Calculated properties

Compound	Case	Functional	Remark	Result
clean (110) surface of tungsten	reaction AcOH → OAc* + H* (by O-H scission; AcOH = acetic acid), 1.13 nm² periodic slab model	r2SCAN+rVV10	-	dTS(O–H) of the bond cleaved in the reaction 1.28 angstrom; lower bound for the imaginary normal-mode frequency of the first-order saddle point 1167 1/cm; ΔZPE‡ relative to the separated reactants -0.18 eV
(110)-oriented rutile TiO2 with a bare surface	etch step *OH + *OH → *O + H2O(g) (H2O forming from OH and a neighbouring OH; once the site has reacted with 2 HF), in-plane supercell area: 1.15 nm2	r2SCAN+rVV10	sensitive to the slab's thickness	oxygen-hydrogen distance in the transition-state geometry, for the bond that forms 1.26 angstrom; r(O-H) at the TS, bond broken 1.23 angstrom; O-Ti distance at the transition state, a bond that the reaction breaks, shorter of two 2.11 angstrom; r‡(O-Ti), longer of two cleaved bonds 2.66 angstrom; lower bound on the barrier's imaginary frequency along the reaction coordinate at the transition state 1284 1/cm